Ti3Rh [Cmcm, orthorhombic]
functional: HSE06
minimum optical phonon frequency ω_min at the Γ point (imaginary modes negative): 121.5 1/cm

Ga2Al2B3As7 [R3m], +1.5% biaxial strain in the (0001) plane
functional: PBEsol
V/N: 19 Å3/atom

Ni4SnSb [P4mm, tetragonal]
functional: SevenNet-l3i5 (machine-learned potential)
minimum optical phonon frequency ω_min at the Γ point (imaginary modes negative): 80.30 1/cm

NpGa3 [P4/mmm, tetragonal], +0.75% uniaxial deformation along [110]
functional: PET-OMat-S (machine-learned potential)
remark: not the ground state
strain energy per atom: 0.371 meV/atom
uniaxial stress σ (positive in tension): 0.824 GPa

Hf3Mo2C3N2 [I4/mmm, tetragonal]
functional: r2SCAN
remark: without LO-TO splitting
highest-frequency Γ mode without LO–TO splitting: 669 1/cm

K2GeBr4 [I4/mmm]
functional: r2SCAN
minimum optical phonon frequency ω_min at the Γ point (imaginary modes negative): -73.14 1/cm

Ti4PbC2Se [P-6m2, hexagonal]
functional: RPA@r2SCAN
E_f: -0.9 eV atom⁻¹

MgSc2ZrO6 [R3, rhombohedral]
functional: r2SCAN
elastic tensor component C33: 251.3 GPa
elastic tensor component C44: 83.04 GPa
Hill-averaged Poisson ratio: 0.294
longitudinal wave velocity of the polycrystalline aggregate: 8.144 km/s
transverse elastic wave velocity in the polycrystal: 4.401 km/s
Debye temperature derived from elastic moduli: 644.3 K

Ge6Si5C3 [Cm, monoclinic], P = 6 GPa
functional: GFN1-xTB (tight binding)
N(E) within ~0.4 eV of E_F: 0.095 states/eV per atom

CaRhAs [P42/mmc]
functional: r2SCAN
N(E) within ~0.2 eV of E_F: 0.643 states/eV per atom

ordered TaPtAl0.5In0.5 [P-4m2, tetragonal]
functional: LDA
remark: doubtful
harmonic average of the effective mass of holes over crystal directions: 0.184 m_e

CuGe4Se3Te2 [I4mm, tetragonal]
functional: optB88-vdW
N(E) within ~0.2 eV of E_F: 0.495 states/eV per atom

Hg3SeTe2 [Cm, monoclinic], ordered, space group Cm
functional: SCAN+rVV10
remark: doubtful: it includes the strain energy of another functional's geometry
E_f: -0.1 eV atom⁻¹

RuNi3Al4 [P4/mmm, tetragonal]
functional: PET-OMat-S (machine-learned potential)
minimum optical phonon frequency ω_min at the Γ point (imaginary modes negative): 156.4 1/cm

Y6WS12 [R-3, rhombohedral], (0001) biaxial strain, ε = -1.6%
functional: MACE-MPA-0 (machine-learned potential)
strain energy per atom: 3.909 meV/atom
direction-averaged in-plane stress σ_ip (positive for tension): -1.689 GPa

KGa6 [Pm-3m, cubic]
functional: LAK
N(E) within ~0.2 eV of E_F: 0.382 states/eV per atom